First-principles data

When Al$_{3}$PBi$_{2}$ in P4/mmm is calculated with GGA-PBEsol, the density of states within about 0.2 eV of the Fermi level is 0.467 states/eV per atom.

We ran vdW-DF on Sn$_{2}$Te$_{3}$ in R$\bar{3}$m and found that its density of states within about 0.2 eV of the Fermi level is 0.397 states/eV per atom.

We ran GGA-PBEsol on WCoCu in I4mm (on the lattice of WRuCu) and found that its density of states within about 0.2 eV of the Fermi level is 0.742 states/eV per atom and its mean Fermi velocity is 1.539 10⁵ m/s.

We ran WC on Ta$_{4}$V$_{5}$ in P$\bar{3}$m1 and found that its density of states within about 0.2 eV of the Fermi level is 1.623 states/eV per atom.

We ran HISS on CoAl$_{8}$ in I4/mmm and found that its density of states within about 0.2 eV of the Fermi level is 0.426 states/eV per atom.

We ran r2SCAN meta-GGA on LaFeSi3 in I4mm (-4.5% uniaxial strain along [110]) and found that its density of states within about 0.2 eV of the Fermi level is 0.435 states/eV per atom and its uniaxial stress, positive in tension is -9.466 GPa.

When La$_{2}$Pt$_{3}$ZnSb$_{4}$ in P$\bar{4}$m2 is calculated with HSE06 hybrid DFT, the density of states within about 0.2 eV of the Fermi level is 0.167 states/eV per atom.

When Sn$_{3}$S$_{4}$Te$_{2}$ in P$\bar{3}$m1 (on the lattice of Ti3S4Te2) is calculated with rev-vdW-DF2, the density of states within about 0.2 eV of the Fermi level is 0.406 states/eV per atom.

We ran HSE06 hybrid DFT on Y$_{2}$NiAl$_{4}$Ge$_{2}$ in I4/mmm (-3.6% biaxial strain in the (110) plane) and found that its density of states within about 0.2 eV of the Fermi level is 0.277 states/eV per atom.

We ran r2SCAN meta-GGA on LaPtPd$_{2}$Ga$_{2}$ in Cmmm (-1.2% biaxial strain in the (010) plane) and found that its density of states within about 0.2 eV of the Fermi level is 0.454 states/eV per atom, its energy relative to the unstrained cell is 4.329 meV/atom and its mean in-plane stress, positive in tension is -3.156 GPa.

We ran rMS-RPBEl on ZrTiSe$_{2}$Te$_{2}$ in P3m1 (at 1.5 GPa) and found that its density of states within about 0.2 eV of the Fermi level is 0.292 states/eV per atom.

When Mo$_{4}$Ir$_{2}$PtAg in Pmm2 is calculated with r2SCAN meta-GGA, the density of states within about 0.2 eV of the Fermi level is 0.549 states/eV per atom.